Simulation summary

Compound  Symmetry  System  Functional  Remark  Result
tetragonal Rb2SiH5F(1 0 0) surface  I4mm, #107  film thickness 8.6 Å  DFT-r2SCAN  -  calculated Eg^dir 3.200 eV
cubic RhCoZnGa intermetallic  F-43m, #216  neutral gallium-on-rhodium antisite defect (GaRh), 32-atom supercell  AM05  -  DOS within ~0.4 eV of EF 0.472 states/eV per atom
monoclinic Li5AgO4 (lithium silver oxide)  C2/m, #12  -  DFT-r2SCAN  -  CBM effective mass 1.00 mₑ
Co2PtNi3  Amm2  -  EAM (force field)  without LO-TO splitting  highest-frequency Γ mode without LO–TO splitting 304 cm⁻¹
YAg2Al  Fm-3m  (110) surface, 7.1 Å film  DFT (LDA)  doubtful: it includes the strain energy of another functional's geometry  surface formation energy 1.48 J m⁻²
Ga6N3P2As  Pm  neutral Ga vacancy (site 4 of 6), 24-atom cell  OFR2  -  DOS within ~0.4 eV of EF 0.164 states/eV per atom
trigonal NiCuIn3 intermetallic  P3m1, #156  neutral indium-site vacancy (VIn) (next to 3 Cu, 6 In and 2 Ni), relative to the pure elements, supercell of 30 atoms  MACE-MPA-0 (machine-learned potential)  -  formation enthalpy 0.66 eV
orthorhombic Sc4CP2(0 1 0) surface  Pbam, #55  film thickness 10.3 Å  DFT-r2SCAN  -  work function Φ 2.75 eV
WMoS3Se  -  Sb substituting for Se in a sheet, 1 in 6  TM  doubtful  work function Φ 5.35 eV
Co2PtCu5  Cmmm  Mn substituting for Co (next to 2 Co and 10 Cu), 1 in 8  PET-OMat-S (machine-learned potential)  -  substitution energy -0.51 eV
triclinic La3AuS6 (lanthanum gold sulfide)  P-1, #2  (1 1 0) surface plane, film thickness 3.6 Å  SevenNet-0 (machine-learned potential)  -  surface formation energy 0.43 J m⁻²
hexagonal In2Bi3Sb (indium bismuth antimonide)  P-6m2, #187  -  PET-OMat-S (machine-learned potential)  -  highest phonon frequency at q = 0 for the cell used in the calculation 95.18 cm⁻¹
orthorhombic W3Ru3Pt2 intermetallic  Pmmm, #47  -  DFT-PBEsol  -  DOS within ~0.4 eV of EF 0.644 states/eV per atom
L12 TiCo3  Pm-3m, #221  magnesium substitutional on titanium (MgTi), 1 out of 8  DFT-r2SCAN  doubtful  DOS within ~0.4 eV of EF 0.731 states/eV per atom; spin polarization near the Fermi level -85.28 %; total spin magnetic moment of the cell 25.12 μB; highest spin magnetic moment among all atomic sites 1.390 μB
monoclinic TiMnO4 (titanium manganese oxide)  P2/c, #13  neutral manganese-site vacancy (VMn), 24-atom supercell  DFT-r2SCAN  not the ground state  mean outward relaxation of the nearest neighbours around the defect 0.158 Å; maximum change in position of a host atom 0.244 Å
monoclinic ZrTi2Nb6 intermetallic  C2/m, #12  (0 1 0) surface plane, film thickness 6.9 Å  DFT-r2SCAN  -  DOS within ~0.2 eV of EF 1.309 states/eV per atom